First-principles data

1. In1 La2 Pd3 Zn4 (space group #115): r2SCAN meta-GGA average QTAIM atomic volume of La 22.7 Å^3, average QTAIM atomic volume of Pd 22.9 Å^3, average QTAIM atomic volume of Zn 16.2 Å^3, average QTAIM atomic volume of In 21.7 Å^3
2. C23H27N3O3S (space group P1): r2SCAN+rVV10 average QTAIM atomic volume of C 10.3 Å^3, average QTAIM atomic volume of H 6.0 Å^3, average QTAIM atomic volume of O 18.3 Å^3, average QTAIM atomic volume of N 12.9 Å^3, average QTAIM atomic volume of S 5.0 Å^3